DFT results

thermal ALD cycle Ir(acac)(CO)2 / purge / HCOOH / purge for Ir on Ir(211), doses: 10 Pa for 2 s then 100 Pa for 10 s, with 5 s purges, acac: acetylacetonate by a mean-field microkinetic model on optB88-vdW//rev-vdW-DF2 (worse than guessing on published processes) (remark: this model missed its lab check; every site acts as a step edge in the model; the precursor already loosens a ligand as it lands; the model has no sink for the precursor's carbon, so any that stays limits growth; no growth of Ir, with solid C favoured; that may be false, as this functional puts deposition too far uphill) => net Ir growth per cycle (100 °C) 0.00 atoms/nm²